{"compound": "rhombohedral La3Th3PaO13 (lanthanum thorium protactinium oxide)", "space_group": "R3m, No. 160", "method": "DFT-HSE06", "calculated band gap Eg [eV]": 4.3}
{"compound": "tetragonal Mn2AlGe (manganese aluminum germanide)", "space_group": "I4/mmm, No. 139", "method": "DFT-r2SCAN", "formation energy [eV atom⁻¹]": -0.2}